First-principles data

| Compound | Case | Functional | eQV_zz/h at the ¹⁷O nucleus [MHz] | Voronoi spin population of the atom [electrons] |
|---|---|---|---|---|
| m-hafnium dioxide | Ti_Hf, charge +1, spin 1/2, about C1 symmetry, nucleus: O with 1 Ti at 2.07 Å and 2 Hf at 2.23 to 2.27 Å, with the most spin | r2SCAN on HSE06 geometries | -11.2 | 0.695 |
| α-quartz silicon(IV) oxide | Cu_Si, charge -2, spin 1/2, about C2 symmetry, nucleus: O with 2 Si at 1.61 to 1.65 Å, 4.4 Å from the atom with the most spin, mean of 2 alike | r2SCAN on HSE06 geometries | -4.66 | 0.003 |